Calculated properties

the reaction CH3C(O)CHCHCHC* + O* → CH3C(O)CHCCHC* + OH* on Ru(0001) / optB88-vdW//rev-vdW-DF2 (remark: not checked against measurements) / reaction energy (each species adsorbed separately): 0.51 eV
pristine Mo(110), reaction Mo(CO)6 → Mo(CO)5* + CO* at a full inhibitor layer of methanethiol (bound by MeSH → CH3S* + ½ H2; 7.8 per nm²), less one molecule per cell,, supercell area of 1.54 nm² / optB88-vdW//r²SCAN+rVV10 (remark: not checked against measurements; other bonds change too; the inhibitors move aside, over an unknown barrier) / reaction energy (from the separated reactants to the adsorbed products): -0.14 eV